R-3m Bi<sub>4</sub>Se<sub>3</sub>(0001) contact on R-3c AlF<sub>3</sub>(0001) by r2SCAN+rVV10 with HSE06 band edges (remark: this method failed a lab check: a barrier's change between two metals on one substrate) => barrier height Φ<sub>Bn</sub> 0.855 eV, barrier height Φ<sub>Bp</sub> 9.89 eV
La/InGaAs<sub>2</sub>(001) by r2SCAN with HSE06 band edges (remark: this method failed a lab check: a barrier's change between two contacts on one III–V crystal; this method failed a lab check: a barrier's change between two nitrides or other such compounds on Si or Ge) => barrier height Φ<sub>Bn</sub> -0.404 eV, barrier height Φ<sub>Bp</sub> 0.923 eV